Calculations on GaTiVO6 in P42nm with r²SCAN yield a number of 4s electrons per gallium atom in filled states of 0.4, an occupied Ga 4s band centre relative to the VBM of -6.48 eV, a number of 4p electrons per gallium atom in filled states of 0.7, an occupied Ga 4p band centre relative to the VBM of -4.54 eV, a number of 3d electrons per titanium atom in filled states of 1.9 and an occupied Ti 3d band centre relative to the VBM of -3.68 eV.
Calculations on monoclinic La₃Co₂Ga₄ in C2/m, no. 12 with r²SCAN yield a number of 4s electrons per gallium atom in filled states of 1.2, a centroid of the occupied Ga 4s PDOS (EF = 0) of -6.33 eV, a number of 4p electrons per gallium atom in filled states of 2.2 and a centroid of the occupied Ga 4p PDOS (EF = 0) of -2.11 eV.
Calculations on tetragonal Sc₂Mg₂CuAu₂Zn in P-4m2, no. 115 with r²SCAN yield a number of 3d electrons per scandium atom in filled states of 2.2, a centroid of the occupied Sc 3d PDOS (EF = 0) of -2.01 eV, a number of 3d electrons per copper atom in filled states of 9.8, a centroid of the occupied Cu 3d PDOS (EF = 0) of -3.00 eV, a number of 5d electrons per gold atom in filled states of 9.7 and a centroid of the occupied Au 5d PDOS (EF = 0) of -5.22 eV.
With r²SCAN, we obtain for monoclinic BaNi₃Ga₂ in C2/m, no. 12 a number of 4p electrons per gallium atom in filled states of 2.6 and a centroid of the occupied Ga 4p PDOS (EF = 0) of -2.82 eV.
Calculations on monoclinic Hf₄NiCuAs₂ in Pm, no. 6 with r²SCAN yield a number of 4s electrons per arsenic atom in filled states of 1.5, a centroid of the occupied As 4s PDOS (EF = 0) of -12.43 eV, a number of 4p electrons per arsenic atom in filled states of 3.8 and a centroid of the occupied As 4p PDOS (EF = 0) of -4.54 eV.
Calculations on orthorhombic Sc₁₂Cu₅Bi in Immm, no. 71 with r²SCAN yield a number of 3d electrons per scandium atom in filled states of 1.9, a centroid of the occupied Sc 3d PDOS (EF = 0) of -1.35 eV, a number of 3d electrons per copper atom in filled states of 9.6, a centroid of the occupied Cu 3d PDOS (EF = 0) of -3.63 eV, a number of 6s electrons per bismuth atom in filled states of 1.7 and a centroid of the occupied Bi 6s PDOS (EF = 0) of -11.80 eV.
With r2SCAN+rVV10, we obtain for orthorhombic C₉H₅ClCrO₃ in P2₁2₁2₁, no. 19 a number of 3d electrons per chromium atom in filled states of 5.3, an occupied Cr 3d band centre relative to the VBM of -1.49 eV, a number of 1s electrons per hydrogen atom in filled states of 0.7, an occupied H 1s band centre relative to the VBM of -6.94 eV, a number of 2p electrons per carbon atom in filled states of 2.6 and an occupied C 2p band centre relative to the VBM of -5.87 eV.
Calculations on AgCu2PdCl6 in P-1 with r2SCAN+U+rVV10 yield a number of 3p electrons per chlorine atom in filled states of 5.5 and a centroid of the occupied Cl 3p PDOS (EF = 0) of -3.71 eV.
With r²SCAN, we obtain for orthorhombic copper germanium selenide a number of 3d electrons per copper atom in filled states of 9.7, a centroid of the occupied Cu 3d PDOS (EF = 0) of -2.31 eV, a number of 4s electrons per germanium atom in filled states of 1.4, a centroid of the occupied Ge 4s PDOS (EF = 0) of -9.93 eV, a number of 4p electrons per germanium atom in filled states of 2.2 and a number of 4p electrons per selenium atom in filled states of 4.6.
Calculations on cubic Cu₂MgMn₃O₈ in P4₃32, no. 212 with r2SCAN+U yield a number of 3d electrons per copper atom in filled states of 9.7, an occupied Cu 3d band centre relative to the VBM of -1.37 eV, a number of 3d electrons per manganese atom in filled states of 4.8, an occupied Mn 3d band centre relative to the VBM of -5.04 eV, a number of 2p electrons per oxygen atom in filled states of 5.1 and an occupied O 2p band centre relative to the VBM of -4.56 eV.
Calculations on TaGeSi in P4/nmm with r²SCAN yield a number of 5d electrons per tantalum atom in filled states of 4.2, a centroid of the occupied Ta 5d PDOS (EF = 0) of -2.31 eV, a number of 4s electrons per germanium atom in filled states of 1.4, a centroid of the occupied Ge 4s PDOS (EF = 0) of -8.15 eV, a number of 4p electrons per germanium atom in filled states of 2.7 and a centroid of the occupied Ge 4p PDOS (EF = 0) of -2.84 eV.
Calculations on tetragonal Sc₅Au₄In in P4/mmm, no. 123 with r²SCAN yield a number of 3d electrons per scandium atom in filled states of 1.9, a centroid of the occupied Sc 3d PDOS (EF = 0) of -2.32 eV, a number of 5d electrons per gold atom in filled states of 9.6, a centroid of the occupied Au 5d PDOS (EF = 0) of -5.23 eV, a number of 5s electrons per indium atom in filled states of 1.2 and a centroid of the occupied In 5s PDOS (EF = 0) of -5.97 eV.
With r2SCAN+rVV10, we obtain for orthorhombic chromium(VI) oxide in Amm2, no. 38 a number of 3d electrons per chromium atom in filled states of 3.9, an occupied Cr 3d band centre relative to the VBM of -3.97 eV, a number of 2p electrons per oxygen atom in filled states of 4.5 and an occupied O 2p band centre relative to the VBM of -2.58 eV.
With r2SCAN+rVV10, we obtain for triclinic C₂₄H₃₀N₄NiO₂ in P-1, no. 2 a number of 2p electrons per nitrogen atom in filled states of 3.3, an occupied N 2p band centre relative to the VBM of -5.51 eV, a number of 1s electrons per hydrogen atom in filled states of 0.7, an occupied H 1s band centre relative to the VBM of -6.22 eV, a number of 3d electrons per nickel atom in filled states of 8.5 and an occupied Ni 3d band centre relative to the VBM of -1.19 eV.
With r²SCAN, we obtain for Ti2Co2Sn in R-3m a number of 5p electrons per tin atom in filled states of 3.3 and a centroid of the occupied Sn 5p PDOS (EF = 0) of -4.15 eV.
Calculations on α-gallium oxide hydroxide with r²SCAN yield a number of 4s electrons per gallium atom in filled states of 0.5, an occupied Ga 4s band centre relative to the VBM of -5.41 eV, a number of 4p electrons per gallium atom in filled states of 0.8, an occupied Ga 4p band centre relative to the VBM of -3.33 eV, a number of 2p electrons per oxygen atom in filled states of 5.0 and an occupied O 2p band centre relative to the VBM of -2.40 eV.